Compound, Symmetry, Case, Theory, Remark, Result
Rb2KAt3, P-3m1, -, PET-MAD-S 1.6 (machine-learned potential), -, Voigt–Reuss–Hill shear modulus 2.40 GPa; Young's modulus (Voigt–Reuss–Hill average) 6.61 GPa; stiffness matrix element C11 12.26 GPa; stiffness matrix element C12 5.47 GPa; stiffness matrix element C13 8.83 GPa; stiffness matrix element C33 10.21 GPa
ordered Ta2CSe1.5S0.5, "Pm, no. 6", -, r²SCAN, doubtful: it includes the strain energy of another functional's geometry, formation energy -0.96 eV/atom
Ru2PtGa3, P4/mmm, "Mn substituting for Ru, 1 in 8", PBEsol, -, ΔE_sub 0.59 eV
SSe4Sn2TeZr, "Cm, no. 8", -, PBEsol, -, DOS within ~0.4 eV of E_F 0.202 states/eV per atom
FeNi6, "R-3, no. 148", "(10-11) face, t_film = 12.3 Å", GAM, -, magnetic moment per atom 0.99 μB/atom
Sc2ZnAl2, P4/mbm, "(100) surface, 9.8 Å film", LDA, -, DOS within ~0.2 eV of E_F 0.922 states/eV per atom
Ca2Ag, Pnma, -, r²SCAN, -, formation energy -0.20 eV/atom
Au2GaZr, -, "thin film exposing the (110) face, approximately 9 Å thick, with Ag on the outermost Au sites", PBEsol, -, DOS within ~0.2 eV of E_F 0.605 states/eV per atom
Al6GaN8Y, "P-42m, no. 111", "Ca substitutional on Y, 1/4 substitution", r²SCAN, -, net spin magnetic moment per cell 1 μ_B; maximum atom-resolved spin moment 0.128 μ_B
ordered TaWS0.5Se3.5, "Pm, no. 6", "neutral interstitial Cu atom, calculated in a cell of 24 atoms", HSE12s, -, DOS within ~0.4 eV of E_F 0.317 states/eV per atom
CuF6Rh, "R-3, no. 148", "neutral interstitial H atom, calculated in a cell of 32 atoms", AM05, -, calculated width of the largest electronic gap close to E_F 1.222 eV; calculated occupied-unoccupied gap 0.000 eV
AgCu2Pd3, "P-3m1, no. 164", -, EAM (force field), -, B_0 155 GPa
MnFeGe, Pmmn, "Co substituting for Fe, 1 in 8", BEEF-vdW, doubtful: it includes the strain energy of another functional's geometry, ΔE_sub 0.14 eV
Ba2GeIrPt, "P4/nmm, no. 129", "Ga substitutional on Ge, Ga doping level: 12.5%", r²SCAN+SOC, -, DOS within ~0.4 eV of E_F 0.368 states/eV per atom
AlInB4SbAs5, Cm, -, vdW-DF-C09, doubtful, DOS within ~0.4 eV of E_F 0.168 states/eV per atom
C5Hf6N2Ti, "Cm, no. 8", "neutral vacancy on the Hf sublattice (site 1 of 6), 42-atom supercell, referenced to the pure elements", N12, doubtful: it includes the strain energy of another functional's geometry, formation energy 8.61 eV
LaY2Sc2, P4/mbm, "(101) surface, 11.5 Å film", vdW-DF3-opt1, -, work function φ 3.19 eV
Co2Mo3NiSi3, "P3m1, no. 156", "(11-20) face, t_film = 5.7 Å", r²SCAN, -, surface energy σ 2.11 J/m²
B3Ba4N6Sr, "Im-3m, no. 229", -, WC, -, DOS within ~0.4 eV of E_F 0.466 states/eV per atom
I2OTh, "R3m, no. 160", "2D sheet, 1-layer-thick film", MACE-MPA-0+D3(BJ) (machine-learned potential), -, formation energy -2.52 eV/atom
Al4GePt, "P4/mmm, no. 123", "(101) face, t_film = 3.4 Å", LDA, -, work function φ 4.25 eV
Cu4RhZn5, "P4/mmm, no. 123", "(101) face, t_film = 11.6 Å", r²SCAN, -, surface energy σ 1.72 J/m²
In2Ga2STe3, R3m, "(11-20) surface, 10.4 Å film", PBEsol, -, DOS within ~0.2 eV of E_F 0.258 states/eV per atom
AuGaZr, "Pnma, no. 62", "(110) face, t_film = 6.9 Å", HSEsol+SOC, -, calculated VBM–CBM gap 0.00 eV